Task: estimate the r²SCAN result for orthorhombic ErRhGe (Pnma).
Answer: crystal density 10.43 g/cc, E$_{compound}$ − E$_{competing}$ phases -32 meV per atom and Fermi-level density of states 0.37 per eV per atom

Task: estimate the a hydrogen-like model (on r²SCAN's band mass) result for Ge replacing Al in tetragonal MgAl$_2$SiN$_4$ (I-42m) (remark: a hydrogen-like estimate).
Answer: distance of the deepest charge transition level from the closer band edge, calculated with HSE06 0.08 eV and impurity donor depth below the bottom of the conduction band with the HSE06 hybrid functional 0.08 eV